Nb [Im-3m], Sn on Nb's site by LAK + defect scattering theory → residual resistivity per atomic percent in the dilute limit 6.08 μΩ cm per at.%
nickel disilicide (NiSi2) [Fm-3m], O substituting for Si in an off-center position by PBEsol + defect scattering theory (remark: not checked against measurements; the real crystal may never be dilute in its defects) → residual resistivity per atomic percent in the dilute limit 25.6 μΩ cm per at.%